[HSE06 on r²SCAN+rVV10 geometries] antipolar orthorhombic (Pbca) HfO2 doped with 6.25 cat.% Ca, charge-compensated by oxygen vacancies on 3.12% of the O sites, stress-free, one quasi-random Hf30Ca2O62 cell (remark: not checked against measurements): calculated energy gap (counting any defect levels) = 5.30 eV
[rev-vdW-DF2//r²SCAN+rVV10] Si0.5Ge0.5(100)-(2×1), with one H on each dimer atom, etch step (*Ge)2(*GeH)SiF + HF(g) + H2O(g) → (*Ge)2SiF2 + *GeH2 + H2O(g) (HF breaking the Si-Ge dimer bond, with H2O as the proton's relay), at a site where one Si atom starts bonded to F at 1.61, Ge at 2.38, Ge at 2.39, Ge at 2.45 Å, 1.22 nm² cell (remark: r2SCAN+rVV10 missed its lab check on barriers; a higher saddle may lie on the way; a lower path may exist; one random arrangement of the alloy; the saddle covers only a later part of the step): reaction barrier with respect to the adsorbed reactant = 0.85 eV, ETS relative to the separated reactants = 0.06 eV
[PBEsol on r²SCAN+rVV10 geometries] interstitial O at the 180° domain wall on (010) in polar orthorhombic (Pca21) HfO2, with the tetragonal pattern kept and the polar layers in register, charge -2, defect at (0, 0, 0.5) of the non-polar parent's cell, one defect per 53 Å² of wall, wall moving with oxygen staying in its cation tetrahedron (remark: not checked against measurements; the defect partly reverses its neighbours; the defect changes its form as the wall passes; a layer can be half reversed, so the wall's places are only nominal; the extra O can hold its layer partly reversed; the wall slides freely from some places; uncorrected for its images' field, which can attract the wall): overall migration barrier of the domain wall past the defect in the easier direction = 0.537 eV, highest overall energy barrier for domain-wall motion past the defect in the harder direction = 0.539 eV
[DFT-HSE06] 4H-SiC(11-20)/SiO2 interface structure, C atom (bonded to 1 O at 1.47 Å and 3 Si at 1.88 to 1.93 Å; 0.6 Å into the 4H-SiC from the interface) in a stack (remark: one small model of the interface): C IAO charge (ground state) = -0.60 e
[r²SCAN+rVV10//rev-vdW-DF2] reaction Me-amd* → CH3NC(CH3)NCH2* + H* on Ru(0001), Me-amd: N,N'-dimethylacetamidinate (remark: not checked against measurements): reaction energy relative to isolated adsorbed species, without coadsorbate interactions = -0.42 eV
[B3LYP-D4/C-PCM with no outer waters] aqueous-phase [Ge(C2O4)(OH)3(H2O)]−, distorted octahedral, singlet, ligand bound by 2 carboxyl O; ligand, in any protonation state: oxalate: highest harmonic vibrational frequency = 3822 cm-1
[r²SCAN+rVV10//rev-vdW-DF2] CH3CH(CH3)NCHCNC(CH3)CH3* → CH3CH(CH3)NCHCNC(CH2)CH3* + H* on the Si-terminated NiSi2(111) surface (remark: the same calculation in rev-vdW-DF2 missed its lab check): ETS − EIS, with the adsorbed reactant as initial state = 0.80 eV
[harmonic transition-state theory on r²SCAN+rVV10//rev-vdW-DF2] reaction SiN(C(CH3)(NCH(CH3)2))(CH(CH3)2)* → iPr-amd* + Si* on Ni-terminated δ-Ni2Si(100) (axes b < a < c), iPr-amd: N,N'-diisopropylacetamidinate (remark: the same calculation in rev-vdW-DF2 missed its lab check on barriers; the surface itself rearranges): lg(k_fwd/s⁻¹) at 200 °C = 2.3, lg(k_fwd/s⁻¹) at 300 °C = 4.1, lg(k_fwd/s⁻¹) at 400 °C = 5.3, log₁₀(k_−1/s⁻¹), reverse step, per site with θ = 1 for each reacting adsorbate, T = 300 °C = 6.3
[RPBE on r²SCAN+rVV10 geometries] one Li adatom on free-standing monolayer h-BN with a tetravacancy (one N and its three neighbours removed) whose 6 rim atoms each hold one H (remark: not checked against measurements): energy barrier for passing through the monolayer from the landing site = 0.53 eV
[LAK on r²SCAN geometries] amorphous InGaZnO4 of low density (5.53 g/cm³), O atom (bonded to 2 In and 1 Zn; 3.65 Å from the defect) at an O vacancy holding two H (charge 0; as two H on metals; the missing O was bonded to 1 In, 1 Ga and 1 Zn; nearest metals Zn at 2.6 Å, In at 2.6 Å, Ga at 2.7 Å, Zn at 2.9 Å and Zn at 3.2 Å) (remark: such values missed their lab check; a learned potential made the glass): ¹⁷O NMR quadrupolar coupling parameter C_Q = 1.51 MHz
[DFT-r2SCAN] diamond cubic Si (Fd-3m, No. 227), carbon at a substitutional site neighboring antimony at a substitutional site (C_Si–Sb_Si), charge -1, Cs but nearly C3v symmetry, local vibrational mode: the highest of 2: harmonic frequency = 776 cm-1, harmonic frequency calculated in the 64-atom host supercell with one k-point = 786 cm-1, harmonic vibrational wavenumber after ¹²C → ¹³C isotopic substitution of the defect's C = 751 cm-1
[rev-vdW-DF2] surface reaction TiF4(ads) + AlH3(ads) → AlH3F(ads) + TiF3(ads) on Al-terminated Al3Ti(110) (remark: this method missed its lab check): ETS − EIS, with the reactants adsorbed separately as the initial state = 1.03 eV